Calculations on orthorhombic InLiI [No. 63] with r2SCAN+rVV10 yield a total magnetic moment per atom of 0.0 Bohr magnetons per atom. With Boltzmann equation in PET-MAD, on a structure that the potential relaxed and DFT didn't, we obtain for orthorhombic InTlAs6P8 [No. 62] (temperature: 300) a relative weight of the four-phonon channel in the scattering of phonons that carry heat, from MLIP-based Boltzmann transport at room temperature of 9 %, a phonon mean free path at 50% cumulative lattice thermal conductivity at room temperature (BTE, machine-learning potential) of 12.3 nm, an a-axis lattice thermal conductivity at room temperature (BTE, machine-learned potential) of 0.55 W/(m·K), a lattice thermal conductivity along the b axis at room temperature from the Boltzmann transport equation with a machine-learning potential of 2.83 W/(m·K) and a MLIP-based BTE lattice thermal conductivity along c at room temperature of 0.58 W/(m·K).